Formula; Space group; Case; Theory; Remark; Result; experiment
K4NiO4; C2/m, No. 12; spins antiparallel between neighbouring (001) planes; HSE06; -; calculated energy band gap 1.51 eV; -
CaTcF6; Fm-3m, No. 225; -; GAM; doubtful: the average over energy may be far from the value at the Fermi level itself, and can even change the other way; DOS within ~0.2 eV of E_F 1.948 states/eV per atom; -
Cu5Ni; P4/mmm, No. 123; -; LDA; -; DOS within ~0.2 eV of E_F 0.467 states/eV per atom; -
Zr4Pt4SnGeSi2; Pm, No. 6; -; HSE06; -; "length of lattice vector a 7.562 angstrom; unit-cell parameter b 4.364 angstrom; c-axis length 7.566 angstrom; mass per unit volume 9.826 g cm⁻³; mean nearest-neighbour (NN) spacing 2.628 angstrom; angle between the a and c axes of the conventional cell 109.5 °"; -
BaF2; P4/nmm, No. 129; uniaxial strain ∥ [110]: -0.5%; HSE06; -; calculated energy band gap 8.48 eV; unstrained BaF2 (Fm-3m): band gap = 10.6 eV
TaMo3; Immm; -; PBEsol; -; "DOS within ~0.2 eV of E_F 0.471 states/eV per atom; avg. Fermi velocity v_F 7.552 10⁵ m/s"; -
DyAgCu4; F-43m; -; r2SCAN; -; V/N 14.9 Å^3/atom; -
SnPtS2Te2; P2/m, No. 10; -; HSE06; -; calculated lowest direct band-gap energy E_dir 0.704 eV; -